Computed values

pristine W(110), bis(cyclopentadienyl)dimethylhafnium adsorbed on a full inhibitor layer of butylphosphonic acid (bound by BuPO3H2 → PC4H10O3* + ½ H2; 5.4 per nm²), less one molecule per cell,, supercell area 1.48 nm², p_gas = 10 Pa by transition-state theory on rev-vdW-DF2//r2SCAN+rVV10 (remark: not checked against measurements; its electronic state is in doubt; the reference layer relaxed to a lower form; with estimated vibrations) -> log10 of the fractional coverage of physisorbed or chemisorbed intact molecules in equilibrium with the gas at 250 °C, not counting reactions -10.4
a-Si3N4 with 4.3 NH2/nm² and 4.3 NH/nm², dimethylbis(methylcyclopentadienyl)hafnium adsorbed, supercell area 2.33 nm², p_gas = 10 Pa by transition-state theory on ωB97M-V//r2SCAN+rVV10 (remark: not checked against measurements; one patch of a glass that a learned potential made; the slab has a lower form) -> log10 of the fractional coverage of physisorbed or chemisorbed intact molecules in equilibrium with the gas at 250 °C, not counting reactions -5.5
pristine Ru(0001), tricarbonyl(trimethylenemethane)ruthenium adsorbed on a full inhibitor layer of iodoethane (bound by EtI → C2H4* + I* + ½ H2; 2.5 per nm²), supercell area 1.57 nm², p_gas = 10 Pa by transition-state theory on r2SCAN+rVV10 (remark: not checked against measurements; with estimated vibrations) -> log10 of the fractional coverage of physisorbed or chemisorbed intact molecules in equilibrium with the gas at 250 °C, not counting reactions -7.9
amorphous HfO2 with 6.7 OH per nm², methoxo(methyl)bis(methylcyclopentadienyl)hafnium adsorbed on a full inhibitor layer of acetic acid (bound by AcOH + OH* → C2H3O2* + H2O; 6.7 per nm²), 1.19 nm² cell, gas at 10 Pa by transition-state theory on HSE06-D3(BJ)//r2SCAN+rVV10 (remark: not checked against measurements; one patch of a glass that a learned potential made; with estimated vibrations) -> log10 of the fractional coverage of physisorbed or chemisorbed intact molecules in equilibrium with the gas at 250 °C, not counting reactions -6.8
a-SiO2 with an OH site density of 4.1 sites/nm², H2O adsorbed on a full inhibitor layer of bis(dimethylamino)dimethylsilane (bound by SiMe2(NMe2)2 + H* → SiC4H12N* + C2H7N; 2.1 per nm²), supercell area 1.45 nm², p_gas = 10 Pa by transition-state theory on HSE06-D3(BJ)//r2SCAN+rVV10 (remark: r2SCAN+rVV10 missed its lab check on layers' densities and losses; one patch of a glass that a learned potential made; the slab has a lower form) -> log10 of the fractional coverage of physisorbed or chemisorbed intact molecules in equilibrium with the gas at 250 °C, not counting reactions -7.3
pristine Mo(110), HfCl4 adsorbed on a full inhibitor layer of butylphosphonic acid (bound by BuPO3H2 → PC4H10O3* + ½ H2; 5.9 per nm²), less one molecule per cell,, supercell area 1.54 nm², p_gas = 10 Pa by transition-state theory on rev-vdW-DF2//r2SCAN+rVV10 (remark: not checked against measurements; the reference layer relaxed to a lower form; with estimated vibrations) -> log10 of the fractional coverage of physisorbed or chemisorbed intact molecules in equilibrium with the gas at 250 °C, not counting reactions -10.2
pristine Co(0001), HfCl4 adsorbed on a full inhibitor layer of butanethiol (bound by BuSH → C4H9S* + ½ H2; 6.1 per nm²), less one molecule per cell,, supercell area 1.47 nm², p_gas = 10 Pa by transition-state theory on r2SCAN+rVV10 (remark: not checked against measurements; with estimated vibrations) -> log10 of the fractional coverage of physisorbed or chemisorbed intact molecules in equilibrium with the gas at 250 °C, not counting reactions -9.2
hydroxylated ZrO2(-111) in the monoclinic phase, with 4.5 bridging OH/nm², Mo(CO)6 adsorbed, supercell area 1.33 nm², p_gas = 10 Pa by transition-state theory on rev-vdW-DF2//r2SCAN+rVV10 (remark: not checked against measurements) -> log10 of the fractional coverage of physisorbed or chemisorbed intact molecules in equilibrium with the gas at 250 °C, not counting reactions -9.0
pristine Pt(111), MoCl5 adsorbed on a full inhibitor layer of 3-hexyne (bound by hexyne → C6H9* + ½ H2; 3.0 per nm²), supercell area 1.67 nm², p_gas = 10 Pa by transition-state theory on optB88-vdW//r2SCAN+rVV10 (remark: not checked against measurements; each molecule is taken to wait as the bound ion; the adsorbed precursor is ionized, so this holds only at about one per cell; with estimated vibrations) -> log10 of the fractional coverage of physisorbed or chemisorbed intact molecules in equilibrium with the gas at 400 °C, not counting reactions -1.4
Cu2O(100) surface bearing 5.6 bridging OH groups per nm², representing the native oxide of copper, butanal adsorbed, supercell area 1.43 nm², p_gas = 10 Pa by transition-state theory on optB88-vdW//r2SCAN+rVV10 (remark: not checked against measurements) -> log10 of the fractional coverage of physisorbed or chemisorbed intact molecules in equilibrium with the gas at 250 °C, not counting reactions -6.1
amorphous Al2O3 with 7.2 OH per nm², MoO2Br2 adsorbed on a full inhibitor layer of bis(dimethylamino)dimethylsilane (bound by SiMe2(NMe2)2 + H* → SiC4H12N* + C2H7N; 1.8 per nm²), less one molecule per cell,, 1.11 nm² cell, gas at 10 Pa by transition-state theory on HSE06-D3(BJ)//r2SCAN+rVV10 (remark: not checked against measurements; one patch of a glass that a learned potential made; the slab has a lower form; with estimated vibrations) -> log10 of the fractional coverage of physisorbed or chemisorbed intact molecules in equilibrium with the gas at 400 °C, not counting reactions -1.7
pristine Cu(111), tricarbonyl(2,3-dimethylbutadiene)ruthenium adsorbed on a full inhibitor layer of aniline (bound by aniline → C6H6N* + ½ H2; 5.4 per nm²), supercell area 1.48 nm², p_gas = 10 Pa by transition-state theory on r2SCAN+rVV10 (remark: not checked against measurements; with estimated vibrations) -> log10 of the fractional coverage of physisorbed or chemisorbed intact molecules in equilibrium with the gas at 250 °C, not counting reactions -10.8
bare Rh(111), HfCl4 adsorbed, 0.99 nm² cell, gas at 10 Pa by transition-state theory on rev-vdW-DF2//r2SCAN+rVV10 (remark: this method missed its lab check on desorption; its electronic state is in doubt; r2SCAN+rVV10's magnetism here may be an artefact) -> log10 of the fractional coverage of physisorbed or chemisorbed intact molecules in equilibrium with the gas at 250 °C, not counting reactions 0.0
a-MoO3 surface (4.1 OH nm⁻²) representing the native oxide of molybdenum, MoO2Cl2 adsorbed on a full inhibitor layer of butylphosphonic acid (bound by BuPO3H2 + OH* → PC4H10O3* + H2O; 3.4 per nm²), supercell area 1.46 nm², p_gas = 10 Pa by transition-state theory on ωB97M-V//r2SCAN+rVV10 (remark: not checked against measurements; one patch of a glass that a learned potential made; with estimated vibrations) -> log10 of the fractional coverage of physisorbed or chemisorbed intact molecules in equilibrium with the gas at 400 °C, not counting reactions -8.7
TiN(100) (clean surface), tetrakis(dimethylamido)molybdenum adsorbed on a full inhibitor layer of acetylacetone (enol) (bound by Hacac → C5H7O2* + ½ H2; 3.4 per nm²), less one molecule per cell,, supercell area 1.78 nm², p_gas = 10 Pa by transition-state theory on r2SCAN+rVV10 (remark: not checked against measurements; with estimated vibrations) -> log10 of the fractional coverage of physisorbed or chemisorbed intact molecules in equilibrium with the gas at 250 °C, not counting reactions -8.9
disordered RuO2/Ru(0001) with 3.8 OH nm⁻², a stand-in for ruthenium's native oxide, MoCl5 adsorbed, supercell area 1.57 nm², p_gas = 10 Pa by transition-state theory on optB88-vdW//r2SCAN+rVV10 (remark: not checked against measurements; includes a change of the surface's moments; includes a rearrangement of the surface; its electronic state is in doubt; one patch of a glass that a learned potential made) -> log10 of the fractional coverage of physisorbed or chemisorbed intact molecules in equilibrium with the gas at 250 °C, not counting reactions 0.0
amorphous InGaZnO4 with 6.9 OH per nm², tetrakis(dimethylamido)hafnium adsorbed on a full inhibitor layer of aniline (bound by aniline + OH* → C6H6N* + H2O; 4.3 per nm²), 1.16 nm² cell, gas at 10 Pa by transition-state theory on r2SCAN+rVV10 (remark: not checked against measurements; one patch of a glass that a learned potential made; the slab has a lower form; with estimated vibrations) -> log10 of the fractional coverage of physisorbed or chemisorbed intact molecules in equilibrium with the gas at 250 °C, not counting reactions -7.9
AlN(0001), with NH2 on three in four of the top Al atoms and NH3 on the rest, carrying the product of Ru(tmm)(CO)3 → Ru(tmm)(CO)2* + CO, H2 adsorbed, supercell area 1.00 nm², p_gas = 10 Pa by transition-state theory on HSE06-D3(BJ)//r2SCAN+rVV10 (remark: not checked against measurements; the polar slab has an unscreened field; the precursor's own reaction is doubtful) -> log10 of the fractional coverage of physisorbed or chemisorbed intact molecules in equilibrium with the gas at 250 °C, not counting reactions -7.0
Si(100)-(2×1) surface with one OH and one H per dimer and all OH groups aligned on one side of the row, MoO2Cl2 adsorbed, supercell area 1.18 nm², p_gas = 10 Pa by transition-state theory on r2SCAN+rVV10 (remark: not checked against measurements) -> log10 of the fractional coverage of physisorbed or chemisorbed intact molecules in equilibrium with the gas at 250 °C, not counting reactions -5.8
amorphous TiO2 with 4.1 OH per nm², MoO2Cl2 adsorbed on a full inhibitor layer of (dimethylamino)trimethylsilane (bound by SiMe3(NMe2) + H* → SiC3H9* + C2H7N; 3.4 per nm²), 1.46 nm² cell, gas at 10 Pa by transition-state theory on optB88-vdW//r2SCAN+rVV10 (remark: not checked against measurements; one patch of a glass that a learned potential made; with estimated vibrations) -> log10 of the fractional coverage of physisorbed or chemisorbed intact molecules in equilibrium with the gas at 400 °C, not counting reactions -8.8